Calculated properties

The point defect As_Te (next to 3 Cd and 1 Mg) in trigonal MgCd5Se3Te3 in P3m1, No. 156 (1 in every 9 substituted) was studied in DFT (PBEsol), where its a-axis length equals 4.404 Å, its lattice parameter c equals 21.81 Å, its ⟨dNN⟩ (dopant site, 4-fold coordination) equals 2.571 Å and its relative change in volume per atom equals -1.433 %.

PdPtS2 in Pmm2 was studied in DFT (PBE), where its a-axis length equals 3.532 Å, its b-axis lattice constant equals 6.134 Å and its lattice parameter c equals 10.61 Å.

B2 PdAl in Pm-3m was studied in DFT (PBEsol), where its a-axis length equals 3.044 Å, its density equals 7.853 g cm⁻³, its avg. NN distance rNN equals 2.636 Å and its minimum atomic pair distance r_min equals 2.636 Å. Experiment gives it a = 3.046 Å (CsCl type (B2), high-temperature form, X-ray diffraction) and a density of 7.812 g/cm³ (cubic, phase stable above 1128 K, X-ray).

C40 chromium disilicide in P6222, No. 180 was studied in DFT (PBE), where its a-axis length equals 4.405 Å, its lattice parameter c equals 6.361 Å, its density equals 5.042 g cm⁻³, its avg. NN distance rNN equals 2.471 Å and its minimum atomic pair distance r_min equals 2.470 Å. In experiments on it, a = 4.422 Å and the density is 5 g/cm³ (C40, pycnometry).

Within DFT (PBEsol), a sheet of CuAl2S4 is found to have an a-axis length of 3.544 Å and a separation of the outermost nuclei along the surface normal of 9.108 Å.

Within rev-vdW-DF2, hexagonal WTaTe4 in P-6m2, No. 187 is found to have an a-axis length of 3.604 Å and a lattice parameter c of 13.98 Å.

The point defect Fe_Al (next to 5 Al and 6 Cu) in eta2-AlCu (1 in every 15 substituted) was studied in DFT (PBE), where its a-axis length equals 12.07 Å, its b-axis lattice constant equals 4.104 Å, its lattice parameter c equals 6.892 Å, its ⟨dNN⟩ (dopant site, 11-fold coordination) equals 2.694 Å and its relative change in volume per atom equals -0.587 %.

Within r2SCAN meta-GGA, orthorhombic indium(I) chloride (InCl) in Cmcm, No. 63 is found to have an a-axis length of 4.294 Å, a b-axis lattice constant of 12.37 Å, a lattice parameter c of 4.445 Å, a density of 4.228 g cm⁻³, an avg. NN distance rNN of 2.816 Å and a minimum atomic pair distance r_min of 2.816 Å. In experiments on InCl (Cmcm), the density is 4.18 g/cm³ (red form).

The point defect Sc_Mo in hexagonal MoWS4 in P-6m2, No. 187 (biaxial ε∥ = -0.5% on (0001), 11.1% Sc) was studied in PBE+D3(BJ), where its a-axis length equals 3.136 Å, its lattice parameter c equals 12.04 Å, its ⟨dNN⟩ (dopant site, 6-fold coordination) equals 2.474 Å and its relative change in volume per atom equals -0.797 %.

orthorhombic VTiGe2 in Immm, No. 71 was studied in DFT (PBE), where its a-axis length equals 3.548 Å, its b-axis lattice constant equals 4.609 Å, its lattice parameter c equals 7.519 Å, its density equals 6.592 g cm⁻³, its avg. NN distance rNN equals 2.576 Å and its minimum atomic pair distance r_min equals 2.568 Å.

Within DFT (PBE), orthorhombic MgZn in Pmmn, No. 59 is found to have an a-axis length of 3.083 Å, a b-axis lattice constant of 4.845 Å, a lattice parameter c of 4.950 Å, a density of 4.028 g cm⁻³, an avg. NN distance rNN of 2.850 Å and a minimum atomic pair distance r_min of 2.850 Å.

Within PBE+D3(BJ), the point defect I_Te in t-tellurium (biaxial ε∥ = +1% on (0001), 5.56% I) is found to have an a-axis length of 4.353 Å, a lattice parameter c of 5.934 Å, a ⟨dNN⟩ (dopant site, 2-fold coordination) of 3.171 Å and a relative change in volume per atom of 0.598 %.

Within r²SCAN+D3(BJ), the point defect Ta_Hf (site 3 of 4) in trigonal Hf4S2Se3Te3 in P3m1, No. 156 (1 in every 12 substituted) is found to have an a-axis length of 3.766 Å, a lattice parameter c of 25.48 Å, a ⟨dNN⟩ (dopant site, 6-fold coordination) of 2.716 Å and a relative change in volume per atom of -1.177 %.

orthorhombic TaNbSb2 in Imm2, No. 44 was studied in DFT (PBEsol), where its a-axis length equals 3.687 Å, its b-axis lattice constant equals 3.711 Å and its lattice parameter c equals 12.10 Å.

Al substituting for Ga in Sc4GaN5 in R-3m (1 in 4) was studied in DFT (PBEsol), where its a-axis length equals 3.135 Å, its lattice parameter c equals 37.98 Å, its ⟨dNN⟩ (dopant site, 6-fold coordination) equals 2.121 Å and its relative change in volume per atom equals -0.484 %.

Within r2SCAN meta-GGA, In substituting for Mg in Mg2Pb in Fm-3m (1 in 16) is found to have an a-axis length of 6.858 Å, a ⟨dNN⟩ (dopant site, 4-fold coordination) of 3.036 Å and a relative change in volume per atom of 1.686 %.